DFT results

wurtzite MnS, spins parallel; HSE12s; total magnetic moment per atom 2.50 μB per atom